[DFT (r2SCAN)] SrRhPtSi2 [I-4m2]: bulk modulus B0 = 99 GPa
[r2SCAN+rVV10] Cs2AgAlCl6 [P-3m1]: me* (DOS) = 0.42 m_e, effective DOS Nc (T = 300 K) = 6.9e+18 per cm³, energy separation to the next conduction band = 0.58 eV, effective hole mass = 7.8 m_e, m*_DOS,h = 16 m_e, NV (300 K) = 1.5e+21 per cm³
[DFT (r2SCAN)] Ni2IrAu [P4/mmm]: per-atom electron population of the occupied Ni(3d) states = 8.8, centre of gravity of the occupied Ni 3d states with respect to the Fermi energy = -1.84 eV, per-atom electron population of the occupied Ir(5d) states = 8.0, centre of gravity of the occupied Ir 5d states with respect to the Fermi energy = -3.49 eV, per-atom electron population of the occupied Au(5d) states = 9.7, centre of gravity of the occupied Au 5d states with respect to the Fermi energy = -4.80 eV
[r2SCAN shifted to the HSE06 gap] Dy3Si3O10F [P2_1/c] (remark: 4f levels left out): absorption threshold for vertical transitions at α = 1 μm⁻¹ = 7.53 eV, calculated absorption onset relative to the band gap = 0.54 eV, absorption threshold for vertical transitions at α = 10 μm⁻¹ = 8.02 eV, linear absorption coefficient (direct transitions, 589 nm) = 0.00 per μm, maximum theoretical PV efficiency for a 0.5-micrometer-thick absorber (direct absorption only) = 0.0 %